Relaxed structures from a DFT study of these cases:
- B on Si's site with added H near the interface of HfO2 on Si(001)
- B on Si's site near the interface of HfO2 on Si(001)

They can include metastable forms and reference structures, such as a clean host or a free molecule. Learned potentials proposed many of the starting structures, and made any amorphous part.

A periodic cell (BH5Hf39O90Si103, charge -1, net moment 1 μB), relaxed in HSE06:
238
Lattice="10.8885 0 0 0 10.8885 0 -0.3885 -0.5417 31.6355" pbc="T T T"
O 1.319 9.37 0.187
O 1.169 4.165 0.298
Si 7.612 8.399 0.409
Si 0.151 10.501 0.418
Si 5.346 10.726 0.454
Si 2.386 3.098 0.568
Si 5.808 4.981 0.743
Si 10.851 5.209 0.672
Si 2.378 8.251 0.74
Si 7.423 3.195 0.783
Si 1.215 1.345 1.694
Si 9.308 9.496 1.705
Si 6.514 1.349 1.879
Si 6.652 6.814 1.908
Si 3.908 9.541 1.924
Si 3.957 4.118 1.958
Si 9.281 4.056 1.959
Si 1.122 6.762 1.996
Si 7.999 -0.009 3.133
Si 2.533 0.077 3.2
Si 10.712 2.625 3.168
Si 10.605 8.169 3.214
Si 5.197 2.67 3.318
Si 2.57 5.457 3.301
Si 7.994 5.49 3.317
Si 5.255 8.139 3.258
Si 6.65 9.524 4.548
Si 1.138 9.562 4.507
Si 9.34 1.32 4.559
Si 1.194 4.016 4.562
Si 6.583 4.08 4.623
Si 3.853 1.357 4.686
Si 3.9 6.806 4.66
Si 9.348 6.82 4.655
Si 5.275 -0.037 5.937
Si 10.686 -0.024 5.936
Si 7.99 2.699 5.923
Si 10.704 5.392 5.898
Si 2.507 8.229 5.885
Si 2.537 2.753 6.037
Si 5.204 5.399 6.032
Si 7.968 8.176 5.964
Si 1.001 6.968 7.132
Si 1.157 1.338 7.297
Si 6.621 1.343 7.299
Si 9.373 4.042 7.287
Si 6.617 6.792 7.298
Si 3.909 9.488 7.292
Si 9.32 9.532 7.319
Si 3.815 4.134 7.51
H 2.026 5.979 8.124
Si 2.548 -0.028 8.618
Si 8.009 5.42 8.612
Si 7.964 -0.01 8.673
Si 5.262 2.69 8.661
Si 10.769 2.742 8.67
Si 5.199 8.063 8.664
Si 10.659 8.174 8.669
B 2.753 5.203 8.878
Si 1.366 4.115 9.943
Si 3.849 6.576 9.946
Si 3.9 1.302 10.009
Si 9.389 1.357 9.996
Si 6.668 4.058 9.977
Si 9.368 6.73 10.016
Si 1.228 9.477 9.984
Si 6.582 9.451 9.999
Si -0.121 -0.024 11.317
Si 8.038 2.731 11.333
Si -0.096 5.376 11.335
Si 2.585 8.067 11.296
Si 7.948 8.066 11.334
Si 5.234 -0.069 11.366
Si 2.55 2.664 11.371
Si 5.303 5.376 11.356
Si 6.592 1.403 12.603
Si 9.359 9.473 12.554
Si 3.954 3.997 12.706
Si 9.412 4.045 12.744
Si 1.249 6.751 12.697
Si 3.885 9.426 12.739
Si 1.21 1.303 12.767
Si 6.633 6.702 12.777
Si 7.996 0.018 13.781
Si 10.696 8.128 13.923
Si 2.554 -0.072 14.148
Si -0.108 2.703 14.141
Si 5.284 2.667 14.113
Si 2.657 5.385 14.061
Si 5.23 8.053 14.112
Si 8.026 5.348 14.158
Si 6.687 9.569 15.127
Si 9.255 1.294 15.268
Si 9.481 6.749 15.379
Si 1.126 9.393 15.398
Si 3.97 1.269 15.532
Si 1.327 4.071 15.491
Si 6.616 4.004 15.567
Si 3.932 6.689 15.603
Si 8.128 8.327 16.405
Si 10.338 10.579 16.535
Si 1.994 7.588 16.618
Si 5.563 -0.036 16.725
Si 7.693 2.268 16.739
Si 0.344 5.843 16.687
Si 2.929 2.939 16.861
Si 5.159 5.179 17.073
O 9.187 9.471 17.186
O 6.647 1.089 17.29
O 7.007 7.646 17.324
O 4.054 3.988 17.542
H 8.393 2.8 17.934
O 10.601 0.403 18.004
H 2.187 8.019 18.022
O 5.021 9.887 17.962
O -0.025 5.406 18.201
O 2.36 2.311 18.265
O 5.741 5.74 18.506
Hf 5.985 7.991 19.007
Hf 9.231 10.224 19.288
Hf 1.003 1.391 19.436
O 7.72 8.976 19.41
O 1.687 10.297 19.538
O 3.919 7.894 19.574
Hf 3.693 10.001 19.702
O 10.583 2.833 19.777
O 8.089 0.884 19.887
O 4.336 1.065 19.943
Hf 10.126 4.853 19.948
O 8.592 6.144 19.862
O 5.973 3.009 20.056
Hf 3.941 3.172 20.202
O 10.109 8.752 20.309
Hf 6.834 4.954 20.442
O 2.488 4.569 20.484
O 8.512 3.771 20.636
O 5.493 9.737 20.631
O 6.522 7.116 20.719
O 10.495 0.378 20.761
Hf 6.252 0.899 20.781
O 2.092 1.981 21.05
O 4.819 5.064 21.049
Hf 3.348 6.625 21.134
Hf 8.377 7.847 21.164
Hf 9.221 2.008 21.365
O 0.344 5.28 21.537
Hf 0.861 9.587 21.47
O 1.524 7.652 21.576
O 2.952 10.078 21.629
O 7.62 9.897 21.897
O 7.33 1.931 22.192
O 4.032 2.899 22.237
Hf 1.667 3.817 22.276
O 4.431 7.674 22.326
O 9.145 6.368 22.429
O -0.217 2.824 22.55
O 6.905 4.951 22.494
O 5.244 0.488 22.648
Hf 3.195 0.876 22.734
Hf 5.702 9.125 22.759
O 3.041 5.449 22.932
O 10.2 8.749 22.858
Hf 0.166 6.775 22.998
Hf 5.019 4.543 23.22
O 7.416 7.967 23.239
O 1.09 -0.229 23.254
O 9.245 0.763 23.401
O 2.041 2.268 23.671
Hf 8.625 9.759 23.714
Hf 7.844 6.016 24.023
Hf 0.216 1.49 24.085
Hf 6.78 1.495 24.101
O 0.872 5.056 24.062
O 1.644 7.741 24.346
O 5.966 3.246 24.395
O 6.679 10.364 24.425
O 3.316 -0.244 24.489
O 5.746 5.997 24.521
O 9.944 6.66 24.845
O 4.982 8.597 24.764
Hf 2.62 6.005 24.951
O 3.675 4.261 25.093
O 8.555 4.428 25.229
Hf 1.669 9.592 25.264
O 0.255 2.869 25.543
O 5.137 1.341 25.614
O 8.86 9.619 25.707
O 0.743 0.417 25.789
O 7.988 1.521 25.772
Hf 10.526 4.815 25.777
O 7.666 7.056 25.842
Hf 4.789 10.279 25.902
Hf 5.692 7.262 26.108
Hf 4.393 3.009 26.406
O 3.671 6.844 26.488
O 1.425 5.678 26.553
Hf 9.429 7.783 26.572
O 0.354 8.732 26.721
O 3.059 9.51 26.785
Hf 7.82 3.289 26.871
O 5.958 4.175 26.912
O 6.23 9.194 27.058
Hf 8.028 -0.137 27.323
O 2.529 2.701 27.35
Hf 0.5 1.836 27.361
O 9.799 3.4 27.365
O 9.911 6.003 27.518
O 9.839 0.506 27.863
O 4.519 0.312 27.957
O 7.128 1.694 28.042
Hf 2.364 6.675 28.126
O 6.128 6.73 28.125
O 8.926 8.914 28.215
O 1.448 0.229 28.553
O 7.841 4.325 28.748
O 3.698 5.28 28.671
Hf -0.057 9.736 28.704
O 4.751 2.94 28.779
Hf 3.132 9.942 28.813
Hf 5.869 4.88 28.901
Hf 10.119 4.64 29.034
O 1.647 8.471 28.989
O 0.552 2.989 29.087
O 6.947 -0.456 29.191
Hf 2.524 3.624 29.171
O 1.23 5.374 29.187
O 4.361 8.427 29.231
Hf 6.344 8.477 29.197
Hf 5.66 1.158 29.294
O 7.461 7.376 30.516
O 10.227 10.257 30.526
O 4.434 -0.031 30.653
O 2.764 2.461 30.771
O 5.363 4.844 30.809
H 7.233 2.305 30.933
O 9.783 5.129 30.919
H 2.655 7.039 31.223
O 6.064 9.032 31.596

A periodic cell (BH5Hf39O90Si103, charge -2), relaxed in HSE06:
238
Lattice="10.8885 0 0 0 10.8885 0 -0.3885 -0.5417 31.6355" pbc="T T T"
O 1.325 9.339 0.173
O 1.183 4.124 0.285
Si 7.626 8.369 0.403
Si 0.168 10.478 0.428
Si 5.341 10.687 0.448
Si 2.405 3.063 0.572
Si 10.872 5.173 0.68
Si 2.38 8.218 0.736
Si 7.437 3.172 0.779
Si 5.834 4.967 0.756
Si 1.237 1.305 1.718
Si 9.321 9.469 1.704
Si 6.523 1.319 1.859
Si 3.97 4.103 1.948
Si 6.709 6.784 1.929
Si 3.916 9.5 1.923
Si 9.301 4.021 1.964
Si 1.135 6.731 2.002
Si 8.011 -0.031 3.125
Si 2.545 0.016 3.232
Si 10.735 2.605 3.181
Si 5.282 8.111 3.25
Si 10.608 8.132 3.224
Si 5.21 2.651 3.301
Si 2.578 5.422 3.307
Si 8.06 5.469 3.356
Si 1.149 9.487 4.546
Si 6.666 9.506 4.541
Si 9.351 1.297 4.557
Si 1.169 4.027 4.59
Si 6.604 4.057 4.615
Si 3.91 6.793 4.641
Si 3.869 1.338 4.675
Si 9.432 6.769 4.726
Si 10.691 -0.055 5.937
Si 5.295 -0.042 5.93
Si 8.017 2.697 5.925
Si 2.515 8.132 5.94
Si 7.986 8.146 5.946
Si 2.533 2.734 6.007
Si 5.212 5.384 6.013
Si 0.015 5.489 6.065
Si 9.415 4.074 7.24
Si 1.157 1.329 7.289
Si 6.628 1.35 7.29
Si 6.625 6.778 7.288
Si 3.915 9.481 7.254
Si 9.336 9.481 7.32
Si 3.752 4.17 7.472
Si 1.539 6.806 7.661
Si 2.541 -0.05 8.599
Si 5.229 2.711 8.633
Si 10.748 2.74 8.645
Si 8.014 5.399 8.593
H 2.402 7.894 8.616
Si 5.198 8.068 8.633
Si 7.974 -0.029 8.664
B 2.583 5.333 8.693
Si 10.698 8.099 8.656
Si 3.745 6.622 9.835
Si 1.337 4.169 9.861
Si 3.874 1.31 9.983
Si 9.377 1.36 9.986
Si 6.644 4.066 9.958
Si 9.336 6.743 10.006
Si 1.205 9.467 9.96
Si 6.57 9.45 9.984
Si 5.213 -0.061 11.345
Si -0.126 -0.011 11.299
Si 2.523 2.705 11.319
Si 8.015 2.738 11.312
Si -0.117 5.389 11.315
Si 5.246 5.408 11.283
Si 2.565 8.082 11.282
Si 7.926 8.072 11.333
Si 9.347 9.486 12.538
Si 6.577 1.407 12.587
Si 1.193 1.337 12.736
Si 3.941 4.016 12.667
Si 9.394 4.053 12.726
Si 6.589 6.701 12.742
Si 1.237 6.76 12.685
Si 3.866 9.434 12.727
Si 7.982 0.025 13.77
Si 10.68 8.138 13.908
Si 2.644 5.389 14.044
Si 2.537 -0.045 14.122
Si -0.123 2.718 14.129
Si 5.261 2.681 14.086
Si 7.997 5.36 14.13
Si 5.214 8.061 14.098
Si 6.675 9.573 15.116
Si 9.242 1.304 15.256
Si 9.463 6.755 15.358
Si 1.113 9.411 15.375
Si 3.957 1.28 15.518
Si 6.597 4.012 15.546
Si 1.316 4.081 15.485
Si 3.917 6.698 15.591
Si 8.122 8.336 16.39
Si 10.329 10.59 16.522
Si 1.979 7.605 16.601
Si 5.551 -0.029 16.712
Si 7.675 2.278 16.721
Si 0.331 5.858 16.673
Si 2.922 2.95 16.855
Si 5.151 5.188 17.063
O 9.18 9.481 17.183
O 6.633 1.097 17.284
O 7.009 7.657 17.324
O 4.048 3.996 17.551
H 8.367 2.816 17.92
O 10.599 0.408 17.999
H 2.174 8.039 18.005
O 5.017 9.895 17.962
O -0.034 5.423 18.195
O 2.364 2.321 18.269
O 5.741 5.746 18.5
Hf 5.984 7.998 18.996
Hf 9.229 10.226 19.279
Hf 1 1.395 19.424
O 7.717 8.981 19.412
O 1.688 10.304 19.538
O 3.918 7.901 19.575
Hf 3.696 10.007 19.696
O 10.584 2.84 19.773
O 8.087 0.886 19.885
O 4.332 1.073 19.943
Hf 10.128 4.86 19.939
O 8.592 6.151 19.866
O 5.968 3.014 20.057
Hf 3.933 3.179 20.182
O 10.106 8.759 20.311
Hf 6.832 4.962 20.433
O 2.486 4.579 20.48
O 8.511 3.776 20.624
O 5.492 9.749 20.633
O 6.52 7.121 20.713
O 10.494 0.384 20.757
Hf 6.249 0.912 20.778
O 2.086 1.988 21.044
O 4.818 5.072 21.043
Hf 3.351 6.634 21.133
Hf 8.372 7.851 21.163
Hf 9.222 2.015 21.356
O 0.343 5.284 21.536
Hf 0.862 9.595 21.468
O 1.524 7.658 21.575
O 2.953 10.084 21.626
O 7.622 9.897 21.901
O 7.337 1.936 22.19
O 4.022 2.912 22.226
Hf 1.671 3.822 22.271
O 4.435 7.68 22.327
O 9.149 6.376 22.433
O -0.218 2.828 22.547
O 6.906 4.959 22.487
O 5.247 0.501 22.647
Hf 3.197 0.884 22.728
Hf 5.703 9.134 22.76
O 3.043 5.455 22.932
O 10.207 8.756 22.865
Hf 0.171 6.779 22.998
O 1.094 -0.218 23.248
Hf 5.019 4.549 23.212
O 7.415 7.967 23.24
O 9.245 0.764 23.408
O 2.043 2.275 23.668
Hf 8.627 9.759 23.718
Hf 7.849 6.016 24.025
Hf 0.218 1.496 24.083
Hf 6.789 1.498 24.101
O 0.877 5.061 24.064
O 1.653 7.744 24.345
O 5.959 3.242 24.378
O 6.678 10.367 24.421
O 3.325 -0.236 24.485
O 5.754 5.995 24.523
O 9.952 6.661 24.848
O 4.986 8.598 24.767
Hf 2.625 6.009 24.957
O 3.681 4.265 25.094
O 8.562 4.428 25.236
Hf 1.675 9.596 25.265
O 0.264 2.874 25.542
O 5.149 1.343 25.627
O 8.853 9.618 25.711
O 0.749 0.423 25.784
O 7.991 1.521 25.777
Hf 10.536 4.82 25.783
O 7.675 7.058 25.841
Hf 4.791 10.28 25.908
Hf 5.702 7.264 26.111
Hf 4.403 3.014 26.408
O 3.684 6.843 26.491
O 1.437 5.686 26.561
Hf 9.44 7.785 26.576
O 0.356 8.743 26.707
O 3.061 9.517 26.783
Hf 7.835 3.282 26.885
O 5.975 4.165 26.914
O 6.23 9.189 27.063
Hf 8.035 -0.146 27.336
Hf 0.51 1.836 27.361
O 2.543 2.699 27.354
O 9.816 3.403 27.368
O 9.919 6.007 27.523
O 9.846 0.509 27.864
O 4.529 0.301 27.967
O 7.14 1.683 28.056
Hf 2.401 6.68 28.146
O 6.14 6.721 28.126
O 8.941 8.917 28.217
O 1.458 0.229 28.547
O 3.721 5.266 28.677
Hf -0.05 9.738 28.714
O 4.769 2.931 28.787
O 7.857 4.317 28.753
Hf 3.137 9.941 28.827
Hf 5.886 4.873 28.914
Hf 10.142 4.641 29.042
O 1.643 8.472 28.983
O 0.567 2.986 29.087
O 6.947 -0.475 29.199
Hf 2.539 3.613 29.182
O 1.253 5.372 29.19
O 4.327 8.375 29.193
Hf 6.323 8.462 29.213
Hf 5.671 1.149 29.309
O 7.468 7.357 30.499
O 10.248 10.255 30.533
O 4.424 -0.084 30.631
O 2.776 2.426 30.763
O 5.395 4.847 30.82
H 7.239 2.295 30.921
O 9.806 5.107 30.924
H 2.656 7.011 31.212
O 6.051 8.985 31.569
